compound	system	theory	remark	ionisation constant pKa at 25 °C
the aqueous equilibrium [Sn(SO4)(H2O)3] ⇌ [Sn(SO4)(OH)(H2O)2]⁻ + H⁺	ligand, in any protonation state: sulfate	DLPNO-CCSD(T)/CBS//B3LYP-D4 plus ωB97M-V/SMD solvation with no outer waters and a literature proton hydration energy	the same calculation in ωB97M-V/SMD missed its lab check; the method's mean absolute error on like measurements is 4.4 log units	4.6
aqueous-phase deprotonation step [Sc(C$_2$H$_5$O$_7$P$_2$)(H$_2$O)$_4$] → [Sc(C$_2$H$_5$O$_7$P$_2$)(OH)(H$_2$O)$_3$]⁻ + H⁺	ligand, in any protonation state: 1-hydroxyethane-1,1-diphosphonate	r2SCAN-D4/SMD//B3LYP-D4 with 12 explicit outer waters	the same calculation in ωB97M-V/SMD missed its lab check; the method's mean absolute error on like measurements is 2.6 log units	1.4